DFT results

Compound  Symmetry  System  Functional  Remark  Result  experimental value
Sr3NaSi4  Pmm2, orthorhombic  -  r²SCAN  -  shear modulus 30 GPa; Young's modulus 74 GPa  -
AlInTaY3Si4  Pm, monoclinic  -  r²SCAN  -  formation energy -0.55 eV per atom  -
Ba3Nb4O12  Im-3m  -  anisotropic Eliashberg theory in r²SCAN  -  superconducting temperature by anisotropic Eliashberg theory in r2SCAN, with any correction for spin-orbit coupling 0.0 K  -
Ta4LaCa3C2N6  R-3m, rhombohedral  -  r²SCAN  -  mean ε2 of the transitions between bands from 800 to 2500 nm 12.1; mean absorption of a small sphere in water from 700 to 1350 nm 11.5 μm² per μm³; mean absorption of a small sphere in water from 400 to 700 nm 21.3 μm² per μm³  -
Y2W3O12  Pbcn  -  r²SCAN0  -  volume 16.9 Å³ per atom  -
ZnCu3Mg2  P6_3/mmc, hexagonal  -  PBEsol  -  shear modulus 46 GPa; Young's modulus 119 GPa  -
AcB4  P4/mbm, tetragonal  -  r²SCAN  -  shear modulus 151 GPa; Young's modulus 346 GPa  -
MgTm5CaS8  Immm, orthorhombic  -  r²SCAN  -  contrast of the reflectance between polarisations at 555 nm 6 points  -
(10-15) Nb4ScB6P2 surface  P-6m2, hexagonal  -  r²SCAN  -  surface energy 2.33 J/m²  -
Zr15MgLi4N20  Pm, monoclinic  -  r²SCAN  -  volume 11.6 Å³ per atom  -
TbB3O6  Ibam, orthorhombic  -  HSE06  4f levels left out  calculated band gap 6.91 eV  -
Y2AsBr2  P6_3/mmc, hexagonal  -  vdW-DF3-opt2  -  net magnetic moment 0.00 μB per atom  -
V2AlC MAX phase  P63/mmc  -  phonons alone in PBEsol, at 300 K  -  mean free path of electrons at 300 K 8.1 nm  -
IrSn2  Fm-3m  -  r²SCAN  -  mean ε2 of the transitions between bands from 800 to 2500 nm 22.3; mean absorption of a small sphere in water from 700 to 1350 nm 6.9 μm² per μm³; mean absorption of a small sphere in water from 400 to 700 nm 20.0 μm² per μm³  -
cubic InAs  F-43m, cubic  -  r²SCAN+rVV10  -  calculated band gap 0.13 eV  band gap = 0.36 eV (zinc blende)
VNa3OS3  Pnma, orthorhombic  temperature: 300  Boltzmann equation in PET-MAD, on a structure that the potential relaxed and DFT didn't  -  mean width of the phonons, as a share of their frequency, at 300 K by the Boltzmann equation in a learned potential 7.47 %; share of the lattice thermal conductivity that is tunnelling between modes at 300 K by the Boltzmann equation in a learned potential 27.59 %; share of the heat-carrying phonons' scattering that is by four-phonon collisions at 300 K by the Boltzmann equation in a learned potential 23.6 %; free path beyond which half of the heat is carried at 300 K by the Boltzmann equation in a learned potential 7.8 nm  -
SnGeSe2  P21/c  temperature: 600, bands: hse06, carriers: electrons, doping: 19  AMSET without the carriers' screening of phonons (r²SCAN's bands fitted to HSE06's, with spin-orbit coupling)  -  mobility of electrons at 600 K by AMSET 65 cm²/(V s); mobility of electrons at 600 K by AMSET along the second-best axis 67 cm²/(V s); share of polar phonons in the pure crystal's scattering of electrons at 600 K 91 %; rate at which polar phonons scatter electrons in the pure crystal at 600 K 82.4 per ps; mobility with 10¹⁹ electrons per cm³ at 600 K by AMSET 60 cm²/(V s); conductivity with 10¹⁹ electrons per cm³ at 600 K by AMSET 96 S/cm  -
LiLuIr2Sn2  P63/mmc  -  PBEsol  -  formation energy -0.57 eV per atom  -
AlNOF4  P2_1, monoclinic  -  HSE06  -  calculated band gap 4.90 eV  -
Re2Os  P63/mmc  (10-11) surface  r²SCAN+rVV10  -  surface energy 3.76 J/m²  -
MoV2O8  Cmm2, orthorhombic  no spin  r²SCAN+rVV10  -  density 4.45 g/cm³; cohesive energy 5.75 eV/atom  -
AlSbO4  I4_1md, tetragonal  temperature: 300  Boltzmann equation in r²SCAN  -  mean lattice thermal conductivity at 300 K by the Boltzmann equation in r2SCAN 28.51 W/(m K); lattice thermal conductivity in its worst direction at 300 K by the Boltzmann equation in r2SCAN 27.21 W/(m K); ratio of the best direction's lattice thermal conductivity to the worst's at 300 K by the Boltzmann equation in r2SCAN 1.14; mean width of the phonons, as a share of their frequency, at 300 K by the Boltzmann equation in r2SCAN 0.74 %; share of the lattice thermal conductivity that is tunnelling between modes at 300 K by the Boltzmann equation in r2SCAN 1.83 %  -
ordered InGe0.5Si0.5Se  R3m, rhombohedral  -  HSE06+D3  -  formation energy -0.37 eV per atom  -
NaCu5S3  P6322  -  r²SCAN+rVV10  -  bulk modulus 59 GPa  -